{"formula": "dimerized H3CO–Si(O)(O)–Si–SH surface strained by −1%", "xc": "DFT (PBE)", "combined strain and steric hindrance energy [eV per dimer]": 0.70, "IP [eV]": 4.14}
{"formula": "NiBeF6", "sg": "#61", "xc": "HSE06 hybrid DFT", "calculated direct band gap [eV]": 3.85}
{"formula": "SnSe with Na impurities at 10^18.63 cm⁻³, grown at 300 °C under conditions corresponding to 1 on a scale from anion-poor (0) to anion-rich (1)", "xc": "Our DFT code (r2SCAN)", "remark": "an upper limit", "log10 of the compensating charge density in cm⁻³": 12}
{"formula": "Ba(OH)Br·2H2O", "sg": "#129", "xc": "DD-r2SCANH with spin-orbit coupling", "smallest vertical gap relative to the band gap Eg, both from DD-r2SCANH [eV]": 0.00}
{"formula": "crystal of GaN grown under hydrogen at 10^0 bar, anion share 1 and a temperature of 1250 °C, with magnesium doping of 10^15.6 per cm³", "xc": "Our DFT code (r2SCAN)", "remark": "hydrogen from H2 or its compound with the anion, whichever gives it the lower chemical potential", "EF at room temperature [eV]": 0.269}
{"formula": "F|Ge2|CH3 at −2.5% strain with 12×10¹² holes per cm²", "xc": "Quantum ESPRESSO (PBE, charged gate)", "V_gate [V]": -3.45, "t_CET [nm]": 1.79}
{"formula": "double perovskite SmBa2SbO6", "xc": "DFT (PBEsol)", "PBEsol band gap excluding f states (at the Hubbard-I valence) [eV]": 3.9}
{"formula": "Na2ThH6", "sg": "P-62m", "xc": "r2SCAN meta-GGA", "magnetic moment [μ_B/atom]": 0.00}